First-principles data

| Compound | Space group | Method | Result |
|---|---|---|---|
| PbVF₆ | #2 | r2SCAN+U | nearest neighbours (V–F) 1.83 Å; nearest neighbours (Pb–F) 2.47 Å |
| Bi2Mo3O10(TeO3)2 | C2/c | r2SCAN | nearest neighbours (Mo–O) 1.73 Å; nearest neighbours (Te–O) 1.87 Å; nearest neighbours (Bi–O) 2.21 Å |
| Pb₅TeO₈ | #14 | r2SCAN | nearest neighbours (Te–O) 1.90 Å; nearest neighbours (Pb–O) 2.21 Å |
| YPtAl₃ | #11 | r2SCAN | nearest neighbours (Pt–Al) 2.47 Å; nearest neighbours (Y–Al) 3.09 Å |
| Y2RhIr4B4 | Fmmm | r2SCAN | nearest neighbours (Ir–B) 2.12 Å; nearest neighbours (Rh–B) 2.14 Å; nearest neighbours (Y–B) 2.99 Å |
| Cs₃Tl₂Br₇ | #139 | r2SCAN+rVV10 | nearest neighbours (Tl–Br) 2.85 Å; nearest neighbours (Cs–Br) 3.54 Å |
| NaCeIn₂Cl₆ | #12 | r2SCAN+U | nearest neighbours (Ce–Cl) 2.74 Å; nearest neighbours (Na–Cl) 2.77 Å; nearest neighbours (In–Cl) 3.17 Å |
| Li₆NiO₄ | #59 | r2SCAN+U | nearest neighbours (Li–O) 1.88 Å; nearest neighbours (Ni–O) 1.98 Å |
| YPtF7 | P21/c | r2SCAN | nearest neighbours (Pt–F) 1.93 Å; nearest neighbours (Y–F) 2.16 Å |
| Re₂OF₈ | #12 | r2SCAN+rVV10 | nearest neighbours (Re–F) 1.83 Å; nearest neighbours (Re–O) 1.84 Å |
| Y5Mg3 | P4/mmm | r2SCAN | nearest neighbours (Y–Mg) 3.30 Å |
| orthorhombic barium silicide | - | r2SCAN | nearest neighbours (Si–Si) 2.38 Å; nearest neighbours (Ba–Si) 3.39 Å |